Computed values

Crystal	Space group	System	Theory	Remark	Result
MoV3O8	C2/m	+1.5% biaxial strain in the (001) plane	HSE	-	largest atomic spin magnetic moment 1.396 μ_B
rock-salt LiI	-	-	PBE+SOC	-	average electron effective mass 0.29 m₀
ordered Hf0.25Zr0.75O2	Cmmm	-	revTPSS	doubtful: it includes the strain energy of another functional's geometry	formation energy -3.44 eV per atom
TaNbN2	C2	-3.6% uniaxial strain along [100]	revTPSS	-	calculated E_g (direct) 0.381 eV